Calculations on amorphous HfO$_{2}$ with an initial OH coverage of 6.7 nm⁻², after substitution of 1.7 OH/nm² by F (1.20 nm² cell) with r²SCAN+rVV10 (remark: from a provisional projection; one patch of a glass that a learned potential made) yield a ⟨ICOHP⟩ of F–Hf bonds, added F bound to 1 Hf of -6.47 eV and an ICOBI-derived mean bond order of F–Hf bonds formed by added F having 1 Hf in the first coordination shell of 0.74.